Calculated properties

Compound; Symmetry; System; Method; Remark; Result
IrSn; P21/c; -; HSE; doubtful: the average over energy may be far from the value at the Fermi level itself, and can even change the other way; electronic DOS in a window of about ±0.4 eV centered on the Fermi energy 0.140 states/eV per atom
monoclinic HfNbSe₃Te; Pm, #6; -; r2SCAN+rVV10; -; electronic DOS in a window of about ±0.4 eV centered on the Fermi energy 0.472 states/eV per atom
orthorhombic IrCo₅Ni; Cmmm, #65; -; r²SCAN; -; "electronic DOS in a window of about ±0.4 eV centered on the Fermi energy 0.914 states/eV per atom; DOS spin polarization near EF -49.02 %; highest spin moment of any atom 2.014 μB"
ScNb2O6; P21; -; r²SCAN; -; "electronic DOS in a window of about ±0.4 eV centered on the Fermi energy 0.377 states/eV per atom; energy relative to the ordered P21/c structure 1.002 meV/atom"
orthorhombic Ti₅Ru₆; Immm, #71; (100) in-plane biaxial strain of -2%; v2-sregTM; -; electronic DOS in a window of about ±0.4 eV centered on the Fermi energy 0.684 states/eV per atom
orthorhombic Zr₂Ti₂Fe₂As₃; Imm2, #44; -; HSE; -; "electronic DOS in a window of about ±0.4 eV centered on the Fermi energy 0.392 states/eV per atom; DOS spin polarization near EF -25.02 %; highest spin moment of any atom 2.816 μB"
Ni6InGaN; I-4m2; -; GGA-PBEsol; -; electronic DOS in a window of about ±0.4 eV centered on the Fermi energy 0.635 states/eV per atom
tetragonal ScHfCoZn; P4mm, #99; opposite spins on successive (001) layers; r²SCAN; -; electronic DOS in a window of about ±0.4 eV centered on the Fermi energy 0.541 states/eV per atom
trigonal ordered SnS₀.₂SeTe₀.₈; P3m1, #156; -; HSE06+D3(BJ); -; electronic DOS in a window of about ±0.4 eV centered on the Fermi energy 0.150 states/eV per atom
μ-Nb₇Co₆; -; +2% [1-100] uniaxial strain, lateral dimensions fixed; GGA-PBEsol; -; "electronic DOS in a window of about ±0.4 eV centered on the Fermi energy 1.096 states/eV per atom; energy difference ΔE with respect to the unstrained lattice 5.773 meV/atom; longitudinal stress in uniaxial tension (+) or compression (−) 7.352 GPa"
monoclinic Zr₃TaC₂; C2/m, #12; -; OFR2; -; electronic DOS in a window of about ±0.4 eV centered on the Fermi energy 0.578 states/eV per atom
orthorhombic HfCoGe; Pnma, #62; +1% [010] uniaxial strain; r²SCAN; -; "electronic DOS in a window of about ±0.4 eV centered on the Fermi energy 0.664 states/eV per atom; energy difference ΔE with respect to the unstrained lattice 0.963 meV/atom; longitudinal stress in uniaxial tension (+) or compression (−) 1.987 GPa"
HfZr3STe7; P3m1; at 1.5 GPa; DFT-LDA; -; electronic DOS in a window of about ±0.4 eV centered on the Fermi energy 0.342 states/eV per atom
orthorhombic MnPd₁₁; Immm, #71; (001) in-plane biaxial strain of +1.6%; GGA-PBEsol; not the ground state; "electronic DOS in a window of about ±0.4 eV centered on the Fermi energy 1.458 states/eV per atom; DOS spin polarization near EF 7.67 %; highest spin moment of any atom 3.903 μB; energy difference ΔE with respect to the unstrained lattice 3.376 meV/atom; ⟨σ∥⟩ (tension positive) 2.305 GPa"
Ag3AlF8; C222; -2% uniaxial strain along [100]; r2SCAN-L; -; electronic DOS in a window of about ±0.4 eV centered on the Fermi energy 0.522 states/eV per atom
tetragonal La₃Ni₂S₆; I4/mmm, #139; (001) in-plane biaxial strain of +1.2%; r2SCAN+rVV10+SOC; -; "electronic DOS in a window of about ±0.4 eV centered on the Fermi energy 0.470 states/eV per atom; energy difference ΔE with respect to the unstrained lattice 3.734 meV/atom; ⟨σ∥⟩ (tension positive) 2.160 GPa"